Calculated properties

r²SCAN gives an As-for-Sb substitution in Al$_{4}$InPSb$_{4}$ (space group #82) (1/12 substitution) a calculated max. energy gap near E$_{F}$ of 1.529 eV and a calculated occupied-unoccupied gap of 1.529 eV.

HSE06 gives a substitutional Sb atom (site 2 of 4) in Te (tellurium) (space group #19) (1/32 substitution) a calculated max. energy gap near E$_{F}$ of 0.928 eV and a calculated occupied-unoccupied gap of 0.000 eV. In experiments on undoped Te (trigonal), the band gap is 0.33 eV (300 K, direct).